With r2SCAN+rVV10, we obtain for P63/mmc Mg(10-10) on R3m GeTe(11-20) a minimum atom–atom distance between film and substrate of 2.66 angstrom and an interface dipole of -0.870 eV.
With r2SCAN+rVV10, we obtain for La₂Zr₂O₇(110)/SiC(110) (F-43m) an interface separation energy of 1.40 J m-2, a minimum atom–atom distance between film and substrate of 1.67 angstrom and an interface dipole of -1.46 eV.
Calculations on Pm-3m ZrRu(100) on Fm-3m ZrN(100) with r2SCAN+rVV10 yield an interface separation energy of 5.13 J m-2, a minimum atom–atom distance between film and substrate of 2.11 angstrom and a contact potential difference Φ(ZrRu) − Φ(ZrN) of 1.94 eV.
With r2SCAN+rVV10, we obtain for I4/mmm In(110) on P21/m HfS3(001) (remark: this method failed a lab check: work of separation) an interface separation energy of 0.412 J m-2.
With r2SCAN+rVV10, we obtain for FePt(001)/MgH₂(110), coincidence cell 3 a minimum atom–atom distance between film and substrate of 1.61 angstrom and an interface dipole of 0.629 eV.
Calculations on SrF₂(110)/Sr₂Nb₂O₇(010), coincidence cell 2 with r2SCAN+rVV10 yield an interface separation energy of 0.638 J m-2, a minimum atom–atom distance between film and substrate of 2.45 angstrom and an interface dipole of -0.958 eV.
Calculations on a film of SrMoO₄(001) on SrMg₂As₂(0001) with r2SCAN+rVV10 with HSE06 band edges yield a valence band offset of SrMoO₄ with respect to SrMg₂As₂ of -4.14 eV and a conduction band offset of SrMoO₄ with respect to SrMg₂As₂ of -0.818 eV.
Calculations on Ta₂N(10-10)/hexagonal GaN(10-10) with r2SCAN+rVV10 yield a minimum atom–atom distance between film and substrate of 1.99 angstrom and an interface dipole of 0.636 eV.
With r²SCAN, we obtain for Al₆NbZr (P4/mmm) a modulus of elasticity in shear of 105 GPa and a Young's modulus of 245 GPa.
With r2SCAN+rVV10, we obtain for Fm-3m Pt(110) on P42/nmc Nb4O5(100) an interface separation energy of 5.22 J m-2, a minimum atom–atom distance between film and substrate of 2.53 angstrom and a contact potential difference Φ(Pt) − Φ(Nb₄O₅) of 1.25 eV.
Calculations on P63/mmc Zr3Al3C5(0001) on Pm-3m BaSnO3(100), fit 2 with r2SCAN+rVV10 yield a minimum atom–atom distance between film and substrate of 1.81 angstrom and an interface dipole of -0.209 eV.
With r²SCAN, we obtain for Cu with Pb in solid solution a rate of change of γ_SF with solute content of -6.24 mJ/m² per at.%, a stacking-fault energy γ_SF of the unalloyed metal of 51.1 mJ/m² and an excess volume per solute atom of 14.3 Å³.